Ba4TiIr2O12 (P63mc), (0001) surface | r²SCAN (remark: may be polar) | surface formation energy 0.7 J m⁻²
LiTa₁₂O₁₂ (P4/mmm, no. 123) | GGA-PBEsol | enthalpy of formation -2.0 eV/atom
NiHf₂O₆ (I4/mmm, no. 139) | r2SCAN+U (remark: the magnetic order is undecided) | magnetization M 0.2 μ_B/atom
Ta₂SiO₇ (C2/c, no. 15) | r2SCAN+rVV10 | calculated bandgap 4.1 eV
Pd2O(SO4) (I41/a) | r²SCAN | mass per unit volume 5.61 g cm⁻³ | E_hull (compound itself excluded from the hull) 36 meV atom⁻¹ | energy of cohesion 4.08 eV/atom
SrW5Ge3 (P21/m) | r²SCAN | magnetization M 0.0 μ_B/atom
CsRbNiIrO₆ (R3̄m, no. 166) | r²SCAN | enthalpy of formation -1.1 eV/atom
CaBiSiO₄Cl (P2/c, no. 13) | r2SCAN+rVV10 | shear modulus μ 51 GPa | Young's modulus 132 GPa
Li₄Fe₃CoAs₄ (P4̄2m, no. 111) | r²SCAN | enthalpy of formation -0.4 eV/atom
La₃O₄ (C2/m, no. 12) | r²SCAN | cell volume per atom 18 Å³/atom
Ti₁₂W₁₆C₁₉ (R3m, no. 160) | r²SCAN | shear modulus μ 133.9 GPa | Young's modulus 350 GPa
Y₄C₂SBrCl (P6₃mc, no. 186) | r²SCAN | mass per unit volume 4.34 g cm⁻³ | E_hull (compound itself excluded from the hull) 16 meV atom⁻¹ | energy of cohesion 5.75 eV/atom
Li₂Fe₂Ru₂O₉ (Pbcn, no. 60) | r²SCAN | shear modulus μ 76 GPa | Young's modulus 198 GPa
KNiO2 (I-42d) | r²SCAN | magnetization M 0.0 μ_B/atom
Ba₂Mg₃O₅ (Immm, no. 71) | r²SCAN | magnetization M 0.0 μ_B/atom
CoPdTiO₆ (P2/c, no. 13) | r2SCAN+U | maximum local magnetic moment 0.92 μB | volume magnetization μ0M 0.00 T | min(E_non-FM) − EFM -13.1 meV per magnetic atom